Calculated properties

formula; space group; system; theory; remark; effective defect formation energy in the stoichiometric compound at low temperature [eV]
WSi2; I4/mmm; Si vacancy; RPBE + dilute-defect thermodynamics; "not checked against measurements; may not be converged with the cell's size"; 1.75
Cu3Al; No. 59; copper vacancy defect, the 2b Cu site, with the a axis shorter than b; PBEsol + dilute-defect thermodynamics; not checked against measurements; 1.03